First-principles data

According to r2SCAN meta-GGA, PdIn2 (space group Fm-3m) has a density of electronic states g(E) within roughly 0.2 eV on either side of the Fermi level of 0.366 states/eV per atom, a mean carrier speed at the Fermi energy of 12.18 10⁵ m/s, a VRH shear modulus G of 27.03 GPa, an aggregate Young's modulus Y (VRH) of 73.69 GPa, an elastic stiffness coefficient c11 of 123.0 GPa and an elastic stiffness coefficient c12 of 72.95 GPa. According to r2SCAN+rVV10, Ag3NiAl4 (space group P4/mmm) has a density of electronic states g(E) within roughly 0.2 eV on either side of the Fermi level of 0.294 states/eV per atom. At the r2SCAN meta-GGA level, Ba2SrRuS6 (space group I4/m) shows a density of electronic states g(E) within roughly 0.2 eV on either side of the Fermi level of 0.359 states/eV per atom and a largest atomic spin magnetic moment of 0.000 μB. At the DFT (PBEsol) level, CaAlGa2 (space group Cmcm) shows a density of electronic states g(E) within roughly 0.2 eV on either side of the Fermi level of 0.378 states/eV per atom. At the vdW-DF-C09 level, CrSi2-type TaGe2 (applied [0001]–[1-100] shear of +2.25%) shows a density of electronic states g(E) within roughly 0.2 eV on either side of the Fermi level of 0.367 states/eV per atom, a total energy per atom referenced to zero strain of 2.704 meV/atom and a shear stress of 2.344 GPa. At the r2SCAN+rVV10+SOC level, TiSeTe (space group C2/m) (using the HfSeTe cell parameters) shows a density of electronic states g(E) within roughly 0.2 eV on either side of the Fermi level of 0.321 states/eV per atom. According to r2SCAN meta-GGA, MoNb2TaC4 (space group Pmmm) has a density of electronic states g(E) within roughly 0.2 eV on either side of the Fermi level of 0.400 states/eV per atom. According to DFT (PBEsol), ZrC (space group P6/mmm) has a density of electronic states g(E) within roughly 0.2 eV on either side of the Fermi level of 0.472 states/eV per atom, a direction-averaged Drude plasma frequency of 4.736 eV, an in-plane Drude plasma frequency of 4.930 eV, a ħω_p,c of 4.322 eV, a direction-averaged ρλ of 12.18 10⁻¹⁶ Ω m² and a basal-plane resistivity scaling figure of merit (ρ_0λ) of 11.55 10⁻¹⁶ Ω m². According to r2SCAN+SOC, TiZrVSe6 (space group R3) has a density of electronic states g(E) within roughly 0.2 eV on either side of the Fermi level of 0.363 states/eV per atom, a largest atomic spin magnetic moment of 1.444 μB and a largest absolute orbital contribution to an atom's magnetic moment of 0.048 μB. According to BLYP, W2CrSi2C5 (space group P3m1) (using the W2HfSi2C5 cell parameters) has a density of electronic states g(E) within roughly 0.2 eV on either side of the Fermi level of 0.648 states/eV per atom and a largest atomic spin magnetic moment of 0.000 μB. At the DFT (PBEsol) level, YNbGa (space group P4/nmm) (using the YNbSi cell parameters) shows a density of electronic states g(E) within roughly 0.2 eV on either side of the Fermi level of 0.850 states/eV per atom, a direction-averaged Drude plasma frequency of 3.805 eV, an in-plane Drude plasma frequency of 4.346 eV, a direction-averaged ρλ of 14.82 10⁻¹⁶ Ω m² and a basal-plane resistivity scaling figure of merit (ρ_0λ) of 11.78 10⁻¹⁶ Ω m². At the HSE06 hybrid DFT level, TiMo2SiC4 (space group P3m1) shows a density of electronic states g(E) within roughly 0.2 eV on either side of the Fermi level of 0.167 states/eV per atom. At the HSEsol level, BaAuGa2Si (space group I4mm) shows a density of electronic states g(E) within roughly 0.2 eV on either side of the Fermi level of 0.326 states/eV per atom. At the r2SCAN meta-GGA level, Al2TaC3 (space group P-3m1) (+1% (10-10) biaxial strain) shows a density of electronic states g(E) within roughly 0.2 eV on either side of the Fermi level of 0.278 states/eV per atom, a total energy per atom referenced to zero strain of 3.023 meV/atom and a mean in-plane stress σ_∥ (positive = tensile) of 4.558 GPa. At the HSE06 hybrid DFT level, Mo3Ir (space group Pm-3n) shows a density of electronic states g(E) within roughly 0.2 eV on either side of the Fermi level of 0.683 states/eV per atom. According to BEEF-vdW, SrCdSi (space group P63/mmc) has a density of electronic states g(E) within roughly 0.2 eV on either side of the Fermi level of 0.165 states/eV per atom. At the HISS level, Cu3SeF2 (space group Immm) shows a density of electronic states g(E) within roughly 0.2 eV on either side of the Fermi level of 0.169 states/eV per atom. At the HSE06 hybrid DFT level, Ru3Al5 (space group P4mm) shows a density of electronic states g(E) within roughly 0.2 eV on either side of the Fermi level of 0.479 states/eV per atom. At the MS1 level, VCu3 (space group Pm-3m) shows a density of electronic states g(E) within roughly 0.2 eV on either side of the Fermi level of 0.639 states/eV per atom, a mean carrier speed at the Fermi energy of 3.479 10⁵ m/s, a spin polarization near the Fermi level of 10.56 % and a largest atomic spin magnetic moment of 2.308 μB. According to DFT (PBEsol), CoGeSi (space group P21/m) has a density of electronic states g(E) within roughly 0.2 eV on either side of the Fermi level of 0.304 states/eV per atom, a VRH shear modulus G of 76.17 GPa, an aggregate Young's modulus Y (VRH) of 195.9 GPa, a direction-averaged Drude plasma frequency of 3.816 eV, a direction-averaged ρλ of 17.65 10⁻¹⁶ Ω m² and a VRH Poisson's ratio of 0.286. At the r2SCAN meta-GGA level, Ti2MoSn (space group Ama2) shows a density of electronic states g(E) within roughly 0.2 eV on either side of the Fermi level of 1.247 states/eV per atom. At the DFT (PBEsol) level, In4GeS3 (space group I4/mmm) (-1% strain applied along the [100] axis) shows a density of electronic states g(E) within roughly 0.2 eV on either side of the Fermi level of 0.255 states/eV per atom, a total energy per atom referenced to zero strain of 0.560 meV/atom and a uniaxial tensile stress (negative in compression) of -1.008 GPa. At the vdW-DF-cx level, NbNi6Al (space group P-6m2) shows a density of electronic states g(E) within roughly 0.2 eV on either side of the Fermi level of 0.433 states/eV per atom. According to HSE06 hybrid DFT, Ni2Ga2Sn (space group P-3m1) (-1.5% (0001) biaxial strain) has a density of electronic states g(E) within roughly 0.2 eV on either side of the Fermi level of 0.185 states/eV per atom and a mean in-plane stress σ_∥ (positive = tensile) of -3.596 GPa.